DFT results

[GFN1-xTB (tight binding)] NbW3S4Se4 (space group P3m1): electronic density of states near the Fermi level (within about 0.4 eV) = 0.305 states/eV per atom
[TPSS] stannite Cu2CdSnS4 (space group I-42m), neutral Sn interstitial, 32-atom cell, from the pure elements (remark: doubtful: it includes the strain energy of another functional's geometry): formation energy E_f = 2.3 eV
[MS2] SnSi2Ge (space group P3m1) (remark: doubtful: it includes the strain energy of another functional's geometry): mixing energy relative to SnGe3 and SnSi3 in the P3m1 structure = 31.86 meV/atom
[rev-vdW-DF2] BeCl2 (space group P-3m1), sheet, 1 layer: cleavage energy Ecl = 0.3 J m-2